Calculated properties

Q: What does DFT-LDA give for BaSbAs (P21/m) (remark: doubtful)?
A: The density of states within about 0.2 eV of the Fermi level is 0.339 states/eV per atom.

Task: estimate the r²SCAN result for tetragonal FeCo2Ga3 (P4/mmm) (under biaxial strain of +1% in the (001) plane) (remark: doubtful: the average over energy may be far from the value at the Fermi level itself, and can even change the other way).
Answer: density of states within about 0.2 eV of the Fermi level 0.664 states/eV per atom

Task: estimate the OFR2 result for PbNiBiF (P4/nmm) (+1.5% uniaxial strain along [001]) (remark: doubtful: the k-mesh, or the interpolation on it, may be too coarse).
Answer: density of states within about 0.2 eV of the Fermi level 0.620 states/eV per atom

Q: What does r²SCAN+SOC give for C15 NbCo2 (Fd-3m)?
A: The density of states within about 0.2 eV of the Fermi level is 1.471 states/eV per atom.